Computed values

PBEsol on HSE06 geometries predicts that the O_{P}-N_{P} associate in zinc-blende GaP (charge 0, spin 1/2, about Cs symmetry, nucleus: P with 4 Ga at 2.35 to 2.38 Å, 5.51 Å from the atom with the most spin) (remark: the isotropic part lacks core polarization; in a test radical the isotropic part was over 25% off the all-electron value) has a ³¹P isotropic hyperfine interaction a_iso of 47.5 MHz and a ³¹P anisotropic hyperfine coupling constant b (A∥ = a + 2b) of 4.20 MHz. PBEsol on HSE06 geometries predicts that the Cd_{In}-C_{P} associate in zinc-blende InP (charge -1, spin 1/2, about C3v symmetry, nucleus: P with 4 In at 2.55 to 2.61 Å, 3.93 Å from the atom with the most spin, mean of 3 alike) (remark: the isotropic part lacks core polarization; in a test radical the isotropic part was over 25% off the all-electron value) has a ³¹P isotropic hyperfine interaction a_iso of 37.4 MHz and a ³¹P anisotropic hyperfine coupling constant b (A∥ = a + 2b) of 17.6 MHz.